Simulation summary

With r2SCAN meta-GGA, we obtain for AlIn2PAs2 (space group Pm) an average distance from As to its 4 nearest neighbors of 2.584 Å.

Calculations on AlIn5As4Sb2 (space group Pm) with r2SCAN meta-GGA yield an average distance from As to its 4 nearest neighbors of 2.653 Å.

With HSE06 hybrid DFT, we obtain for Al8AsP3Sb4 (space group C2) an average distance from As to its 4 nearest neighbors of 2.463 Å and an average distance from P to its 4 nearest neighbors of 2.396 Å.

With r2SCAN meta-GGA, we obtain for Be2Ge2PAs3 (space group C2) an average distance from As to its 4 nearest neighbors of 2.343 Å.

With r2SCAN meta-GGA, we obtain for Ba4Mg4Bi2SbAsH4 (space group Pm) an average distance from As to its 4 nearest neighbors of 2.722 Å.

With HSE06 hybrid DFT, we obtain for GaInAsP (space group P1) an average distance from As to its 4 nearest neighbors of 2.549 Å.

With HSE06 hybrid DFT, we obtain for Ga8N2As3PSb2 (space group C2) an average distance from As to its 4 nearest neighbors of 2.453 Å and an average distance from P to its 4 nearest neighbors of 2.388 Å.

Calculations on Ni4TiZrHfAs3P (space group Pm) with r2SCAN meta-GGA yield an average distance from As to its 4 nearest neighbors of 2.399 Å and an average distance from P to its 4 nearest neighbors of 2.323 Å.

Calculations on Al5InAs6 (space group Pm) with r2SCAN meta-GGA yield an average distance from As to its 4 nearest neighbors of 2.489 Å.

With HSE06 hybrid DFT, we obtain for Ga6PSb3As2 (space group C2) an average distance from As to its 4 nearest neighbors of 2.507 Å and an average distance from Sb to its 4 nearest neighbors of 2.615 Å.

Calculations on Zn2Si2PAs3 (space group C2) with DFT (PBEsol) yield an average distance from As to its 4 nearest neighbors of 2.401 Å.